{"compound": "Mo2S3Te", "space_group": "P3m1", "system": "neutral S vacancy (site 3 of 3), 24-atom cell, from the pure elements", "method": "DFT (r2SCAN)", "remark": "doubtful: it includes the strain energy of another functional's geometry", "defect formation energy [eV]": 3.17}
{"compound": "CsAuSe", "space_group": "Cmcm, no. 63", "system": "neutral interstitial copper (Cu_i), 24-atom cell, μ_i = μ_i(pure element)", "method": "PET-OMat-S (machine-learned potential)", "defect formation energy [eV]": 1.07}
{"compound": "Si6Ge5C", "space_group": "Cm, no. 8", "system": "neutral silicon vacancy (VSi) (site 3 of 4), 36-atom cell, μ_i = μ_i(pure element)", "method": "DFT-PBEsol", "defect formation energy [eV]": 1.58}
{"compound": "Ga4Te3Se", "space_group": "P3m1", "system": "neutral Te-on-Se antisite, 32-atom cell, from the pure elements", "method": "MACE-MPA-0+D3(BJ) (machine-learned potential)", "defect formation energy [eV]": 0.43}
{"compound": "SnS2", "space_group": "Fd-3m, no. 227", "system": "neutral interstitial copper (Cu_i), 24-site supercell, μ_S at the S-rich limit", "method": "PET-OMAD-S (machine-learned potential)", "defect formation energy [eV]": -0.66}
{"compound": "BiAs", "space_group": "R3m, no. 160", "system": "neutral bismuth antisite on the arsenic site (BiAs), 32-site supercell, μ_As at the As-rich limit", "method": "LAK", "remark": "doubtful: it includes the strain energy of another functional's geometry", "defect formation energy [eV]": 0.63}
{"compound": "PbCdSnTe3", "space_group": "P3m1, no. 156", "system": "neutral tellurium vacancy (VTe) (next to 3 Pb and 3 Sn), 24-atom cell, μ_i = μ_i(pure element)", "method": "rSCAN", "remark": "doubtful: it includes the strain energy of another functional's geometry", "defect formation energy [eV]": 2.09}
{"compound": "Bi3SbSe6", "system": "neutral selenium vacancy (VSe) (site 1 of 6) in a sheet, 20-atom cell, μ_i = μ_i(pure element)", "method": "DFT-PBEsol", "defect formation energy [eV]": 1.45}